- amorphous InGaZnO4 with a low mass density of 5.24 g cm⁻³, O atom (bonded to 2 In and 1 Zn; to 2 In, 1 Ga and 1 Zn without the defect; 3.63 Å from the defect) at an O vacancy holding one H (charge -1; as H on metal; the missing O was bonded to 2 Ga and 1 Zn; nearest metals Zn at 1.5 Å, Ga at 1.7 Å, Ga at 2.1 Å, In at 3.3 Å and In at 3.8 Å): HSE06 on r²SCAN geometries (remark: such values missed their lab check; a learned potential made the glass; metals trap two of the electrons, and in HSE06 such forms are almost never as stable as charge +1) electric quadrupole coupling constant C_Q of the O-17 nucleus 3.55 MHz
- a-Ga-Zn-O (cation ratio Ga:Zn = 1:5), O atom (bonded to 4 Zn; 3.67 Å from the defect) at an O vacancy (charge +2; the missing O was bonded to 1 Ga and 2 Zn; nearest metals Zn at 2.3 Å, Zn at 2.6 Å, Zn at 2.7 Å, Zn at 2.7 Å and Ga at 3.1 Å): r²SCAN (remark: such values missed their lab check; a learned potential made the glass; includes a lasting rearrangement of the glass) electric quadrupole coupling constant C_Q of the O-17 nucleus 2.21 MHz, asymmetry parameter η of the electric field gradient tensor 0.81
- polar orthorhombic HfO2 [Pca21], V_O–Si_Hf, minimum-energy configuration at every charge state: HSE (remark: not checked against measurements) trace of the relaxation volume tensor for q = +2, E_F at the VBM -2.2 Å³, relaxation volume at charge +2, Fermi level at the bottom of the conduction band 0.6 Å³, gradient of formation energy against tensile biaxial strain, (001) plane, charge +2, p-type limit (E_F at VBM) 43 meV/%, strain sensitivity of the charged-state formation energy at the VBM, q = +2, uniaxial tensile stress along [100], signed per unit tensile strain -38 meV/%
- amorphous In-Ga-Zn oxide (In:Ga:Zn = 4:2:3), O atom (bonded to 3 In and 1 Ga at 1.83 to 2.58 Å), defect-free, quenched sample 3: HSE06 on r²SCAN geometries (remark: such values missed their lab check; a learned potential made the glass) electric quadrupole coupling constant C_Q of the O-17 nucleus 3.41 MHz
- MnP-type PdSi [Pnma], (100) top surface, current along [010], single crystal with fully diffuse surfaces: r²SCAN + a Boltzmann size-effect model (remark: not checked against measurements; its bulk resistivity comes from a calculation that missed its lab check) resistivity of a 5 nm wide square wire at 295 K 48.2 uOhm cm, resistivity of a 10 nm wide square wire at 295 K 32.5 uOhm cm, resistivity of a 20 nm wide square wire at 295 K 24.4 uOhm cm
- α-Al2O3(0001) slab with a fluorinated surface holding 15.3 F per nm², reaction Al(OH)* + 2 F* → Al vacancy + AlF2(OH)(g) at a top Al atom (originally bonded to 3 O and 3 F), surface unit cell of 1.37 nm²: rev-vdW-DF2//r²SCAN+rVV10 (remark: not checked against measurements) desorption energy (E_des) of the etch product 4.18 eV
- glassy In2O3, O atom (neighbours In at 2.11 Å (which has 5 O), In at 2.22 Å (6 O), In at 2.23 Å (6 O), In at 2.26 Å (6 O)), undefected host, quenched structure no. 1, broadening width 1 eV, energies corrected to reproduce the experimental peak in ZnO: r²SCAN with a full core hole (remark: not checked against measurements; a learned potential made the glass) X-ray absorption cross-section σ at O K-edge peak 1 of 2 1.13 Mb, absolute height of the 2nd of 2 peaks in the oxygen K-edge absorption spectrum 0.75 Mb
- isolated neutral Ga–Y atom pair, lowest state found, E(AB) − E(A) − E(B): scalar-relativistic PBE0 (remark: not checked against measurements) potential energy of interaction with the atoms 0.7 Å apart 586.5 eV, potential energy of interaction with the atoms 0.8 Å apart 345.3 eV, potential energy of interaction with the atoms 0.9 Å apart 215.5 eV, potential energy of interaction with the atoms 1 Å apart 139.5 eV, potential energy of interaction with the atoms 1.1 Å apart 91.91 eV, potential energy of interaction with the atoms 1.2 Å apart 60.97 eV
- Si36N22C28H54 model of a-SiCN:H at 39 at% H, reaction Si-H + H2S → Si-SH + H2 of one molecule with one Si-H bond, at one 1.49 Å bond picked as typical, with the attacked Si bonded to H at 1.49, N at 1.73, N at 1.78 and C at 1.95 Å, and the leaving H to 1 Si: transition-state theory on r²SCAN+rVV10 (remark: not checked against measurements; the glass is a bond-switching model; no tunnelling or back reaction) lg A at 25 °C (prefactor A in s⁻¹, incl. ZPVE contribution) 12.0, log₁₀ of the elementary-step rate constant in s⁻¹ once the molecule has reached the bond, at 400 °C -5.3, common logarithm of the rate per bond in s⁻¹ at sorption equilibrium with 1 bar of gas at 400 °C -8.5, lg A at 400 °C (prefactor A in s⁻¹, incl. ZPVE contribution) 11.5, log₁₀ of the elementary-step rate constant in s⁻¹ once the molecule has reached the bond, at 900 °C 1.8, common logarithm of the rate per bond in s⁻¹ at sorption equilibrium with 1 bar of gas at 900 °C -2.4
- diamond (C), Fe_C defect, μ_tot(q = 0) = 0 μB, μ_tot(q = -1) = 1 μB: HISS (remark: such values missed their lab check) emission FWHM at 0 K for electron capture in charge state 0 0.27 eV, 0 K emission peak width (FWHM) for capture of a VBM hole by the -1 charge state 0.31 eV
- NH2/NH-terminated β-Si3N4(0001) (6.0 NH2 nm⁻², 6.0 NH nm⁻²), reaction N-H* + Si2Cl6 → N-Si(SiCl3)Cl2* + HCl (first ligand exchange; SiCl3 = trichlorosilyl), surface cell area 1.50 nm²: r²SCAN+rVV10 (remark: not checked against measurements; other bonds change too) ΔE_rxn from the separated reactants to the separated products -0.33 eV, energy of the adsorbed products relative to the separated reactants, before desorption -1.24 eV, desorption energy of the gas-phase product 0.92 eV
- Ni_i in amorphous CaMgSi2O6, net charge 0, mean of the cells: r²SCAN (remark: not checked against measurements; a learned potential made the glass) overall barrier to travel 10 Å from the most stable position 2.04 eV
- second transition state in the aqueous cleavage of the Si-N bond of Si(NHSiH3)2F-NHSiH3 (a cluster model of silicon nitride) by HO2⁻ (keeping its O-O bond), 3 further explicit waters, etchant at 1 mol/L, associative path; at this point: H transfer: B3LYP-D4/C-PCM interatomic distance r(Si-N) for the bond to the departing group 1.841 Å, imaginary frequency magnitude 914 1/cm
- Si(100)-(2×1), with one Cl on each dimer atom, then modified (Cl replaced by F: 3.4 per nm²), recoil ejection of SiF from the surface, kick along the outward normal to the group SiF as a whole, which has 3 Si-Si bonds to the surface and whose Si lies 1.93 Å below the highest atom, 1.18 nm² cell at 0 K, one trajectory after a recoil of 8.091 eV: r²SCAN molecular dynamics Δr_max of the slab atoms as the ejected SiF comes clear 1.12 Å
- gas-phase dissociative ionization e⁻ + NEtMe → NEt⁺ (rearranged) + CH3 + 2 e⁻, parent molecule: ethylmethylaminyl radical: ωB97M-V//ωB97X-D3(BJ) (remark: not checked against measurements) thermochemical threshold E_th(0 K) 10.02 eV
- isolated neutral Xe–Pb atom pair, lowest state found, E(AB) − E(A) − E(B): scalar-relativistic Hartree-Fock (remark: not checked against measurements; lacks spin-orbit coupling, which matters here) potential energy of interaction with the atoms 2 Å apart 11.51 eV, potential energy of interaction with the atoms 2.2 Å apart 6.105 eV, potential energy of interaction with the atoms 2.4 Å apart 3.238 eV, potential energy of interaction with the atoms 2.6 Å apart 1.708 eV, potential energy of interaction with the atoms 2.8 Å apart 0.890 eV, potential energy of interaction with the atoms 3 Å apart 0.457 eV
- one Li atom on free-standing monolayer h-BN with a 21.8° tilt boundary of pentagons and heptagons, with N-N bonds: rev-vdW-DF2 on r²SCAN+rVV10 geometries (remark: the same calculation in r2SCAN+rVV10 missed its lab check) E_b at the lowest-energy site, relative to the free atom (positive = bound) 1.00 eV, energy at the penetration transition state, referenced to the free atom 1.23 eV, energy change from an adatom on the pristine sheet to the most stable site -0.83 eV, ΔE_TS for passing through the sheet (ref. adatom on pristine sheet) 1.41 eV
- SiOCH model surface of methylated a-SiO2 (2.8 Si-CH3/nm², 1.4 OH/nm²), reaction O-H* + SiPh(OMe)3 → O-SiPh(OMe)2* + MeOH (SiPh(OMe)3 = trimethoxy(phenyl)silane), lateral cell area 1.45 nm², under 10 Pa of gas: transition-state theory on optB88-vdW//r²SCAN+rVV10 (remark: not checked against measurements; one patch of a glass that a learned potential made; the slab may have a lower form) −k_B d ln k_des/d(1/T) of the gaseous product at 250 °C 0.44 eV, log10 of the desorption rate constant of the gaseous product in s⁻¹ at 250 °C 11.2
- a-In-Ga-O (cation ratio In:Ga = 1:5), O atom (bonded to 2 In and 1 Ga at 1.91 to 2.19 Å), defect-free, melt-quenched sample 1: LAK on r²SCAN geometries (remark: such values missed their lab check; a learned potential made the glass; the sign means little, as η is near 1) electric quadrupole coupling constant C_Q of the O-17 nucleus -3.76 MHz
- 1T-HfS2 (monolayer, free-standing), defect: Na adatom: r²SCAN+rVV10 (remark: depends on the cell's size; not checked against measurements) E_f(q = 0), μ_Na = μ(bcc Na) -1.32 eV
- amorphous Ga-Zn oxide (Ga:Zn = 5:1), H atom (neighbours Ga at 1.57 Å (which has 3 O), Zn at 1.96 Å (3 O); nearest O at 2.47 and 2.67 Å; H at 2.12 Å) at an O vacancy holding two H (charge +1; as two H on metals; the missing O was bonded to 2 Ga and 2 Zn; nearest metals Ga at 2.0 Å, Zn at 2.0 Å, Zn at 2.3 Å, Ga at 2.4 Å and Ga at 3.3 Å): r²SCAN (remark: a learned potential made the glass; this form is never the stable one in HSE06) s-projected atomic spin population (PAW sphere) 0.018 electrons
- Co (0001), bare, (cyclopentadienyl)tris(dimethylamido)hafnium adsorbed, lateral cell area 0.84 nm², under 10 Pa of gas: transition-state theory on optB88-vdW//r²SCAN+rVV10 (remark: not checked against measurements; crowded by its periodic images) log₁₀ of the equilibrium fractional surface coverage of the undissociated molecule at 250 °C, reactions excluded -3.3
- amorphous WO3 with 4.1 OH per nm² (a model of tungsten's native oxide), reaction O-H* + Ru(dmpd)2 → O-Ru(dmpd)* + Hdmpd (Ru(dmpd)2 = bis(2,4-dimethylpentadienyl)ruthenium), 1.46 nm² cell, gas at 10 Pa: transition-state theory on optB88-vdW//r²SCAN+rVV10 (remark: not checked against measurements; one patch of a glass that a learned potential made) −k_B d ln k_des/d(1/T) of the gaseous product at 250 °C 1.00 eV, log10 of the desorption rate constant of the gaseous product in s⁻¹ at 250 °C 10.3
- polar orthorhombic (Pca21) Hf0.5Zr0.5O2 with Ca on 3.12% of the cation sites and compensating vacancies on 1.56% of the O sites, clamped to the polar phase's (111) plane at +1% biaxial strain, in its own lowest orientation, one quasi-random Zr16Hf15CaO63 cell: r²SCAN+rVV10 (remark: not checked against measurements) shortest pseudocubic lattice parameter 5.069 Å, intermediate pseudo-cubic cell parameter 5.099 Å, longest pseudocubic lattice parameter 5.274 Å
- restructured fluorinated (-111)-oriented monoclinic ZrO2 surface with F, after exchanging 0.8 × 10¹⁴ O atoms/cm² for 2 F apiece, reaction O(surface) + F2(g) → 2 F(surface) + 1/2 O2(g), surface unit cell of 1.33 nm²: HSE06//r²SCAN+rVV10 (remark: not checked against measurements; a rebuilt layer, which a real surface needn't reach) ΔE_r averaged over coverage from 0 to this value -4.10 eV
- CH2NH2 adsorbed on the Ru(10-11) surface: r²SCAN+rVV10//rev-vdW-DF2 (remark: the same calculation in rev-vdW-DF2 missed its lab check) formation energy relative to CH4(g), NH3(g) and H2(g) -0.15 eV
- Ru/o-Hf0.5Zr0.5O2/Ru stack in short circuit ((111)-oriented Pca2_1 film, (0001)-oriented metal), 6 cation planes thick, ordered alloy, hcp Ru strained to fit the film, abrupt single-domain model, polarization counted from cubic fluorite, with Al in place of all the outermost cations and 1/2 O removed for each outermost cation at its top interface, at the bottom electrode: TASK on r²SCAN+rVV10 geometries (remark: the same calculation in r2SCAN+rVV10 missed its lab check; includes any change in the interface's bonding) change in electron Schottky barrier height on polarization reversal (P away from minus toward the electrode) -0.20 eV
- polar orthorhombic (Pca21) HfO2 with La on 6.25% of the cation sites and Nb on 6.25% of the cation sites, (001) film at -2% biaxial strain, one quasi-random Hf28La2Nb2O64 cell: DFT-LDA (remark: not checked against measurements) a lattice parameter 5.099 Å, lattice constant b 4.917 Å, c-axis length 5.112 Å
- gaseous Si(CH2SiMe3)(OMe)3, name: trimethoxy(trimethylsilylmethyl)silane: binary-encounter-Bethe (BEB) theory on Hartree-Fock orbitals with an ωB97M-V threshold (remark: not checked against measurements) maximum total EI cross section 29.2 Å², energy of the electron-impact ionisation cross-section maximum 78 eV
- the gas-phase dissociative ionization e⁻ + AlMe(AsH3) → Al(AsH3) + CH3⁺ + 2 e⁻: ωB97M-V//ωB97X-D3(BJ) (remark: not checked against measurements) thermochemical threshold E_th(0 K) 12.77 eV
- free-standing Hf0.5Zr0.5O2 slab (parent phase: monoclinic P21/c, orientation: (-111), cation layers: 5), hafnium and zirconium occupying alternate planes, 4 H2O added to each face of the 44 Å² cell: one-shot HSE06 on r²SCAN+rVV10 orbitals and geometries (remark: the same calculation in r2SCAN+rVV10 missed its lab check) surface energy γ (mean of both faces, relative to the crystal and free H2O at 0 K) -0.30 J m-2, binding energy per adsorbed H2O relative to the pristine film (negative for favorable binding) -0.948 eV
- dissociation of adsorbed C2H5 into adsorbed CH3CH and an adsorbed H atom on Ni-terminated δ-Ni2Si(100) (axes b < a < c): optB88-vdW//rev-vdW-DF2 (remark: the same calculation in rev-vdW-DF2 missed its lab check) activation barrier relative to the adsorbed reactant 0.69 eV